## tetragonal Co2NiAl5(100) slab in I4mm, film thickness 4.0 Å
r2SCAN+rVV10 results
WF: 4.6 eV

## rhombohedral SrAu2Cu(10-10) slab in R-3m, film thickness 3.8 Å
HSE06 hybrid DFT results
WF: 4.4 eV

## monoclinic BaSr4Ca8(110) slab in C2/m, film thickness 15.5 Å
HSE12 results
WF: 2.7 eV

## YScAu2Ga2 in P-3m1, (11-20) surface, 6.6 Å film
r2SCAN+SOC results
WF: 4.3 eV

## RhAuIn4 in P4/mmm, (101) surface, 3.7 Å film
BLYP results
WF: 3.4 eV

## tetragonal Pd3Cu2(110) slab in P4/mmm, film thickness 7.7 Å
DFT (PBEsol) results
WF: 5.1 eV

## Pt3Zn2, thin film exposing the (0001) face, roughly 11 Å in thickness, a {111} face of the cubic parent, outermost platinum substituted with iridium
r2SCAN meta-GGA results
WF: 5.5 eV

## ZrCuGa in F-43m, (110) surface, 10.5 Å film
r2SCAN+rVV10 results
WF: 4.1 eV

## tetragonal BaPd2InGe(100) slab in P4/nmm, film thickness 6.7 Å
r2SCAN meta-GGA results
WF: 3.4 eV

## LaNiSnSi in Cmcm, (001) surface, 8.6 Å film
SOGGA results
WF: 3.9 eV

## monoclinic Rb2WF4Cl2(010) slab in C2/m, film thickness 9.2 Å
r2SCAN meta-GGA results
WF: 2.8 eV

## Ni2InSn2, thin film exposing the (100) face, ~9 Å slab cut parallel to the {100} planes of the tetragonal parent structure
WC results
WF: 4.3 eV